## La₂YO₂ (I4/mmm), +3.6% [100] uniaxial strain
r²SCAN+SOC results
DOS within ~0.2 eV of EF: 1.063 states/eV per atom

## Ta3W13 (Amm2)
EAM (force field) results
frequency of the lowest Γ-point optical mode (negative values denote imaginary frequencies): 104.1 cm-1

## CrFe2AuN (P4/mmm)
DFT (LDA) results
DOS within ~0.2 eV of EF: 1.075 states/eV per atom
spin polarisation of the electronic states near the Fermi level: -33.85 %
largest single-site spin moment (m_max): 2.238 Bohr magnetons

## Al₅AsSb₄ (I4̄)
DFT-HSE06 results
calculated min. direct gap: 2.240 eV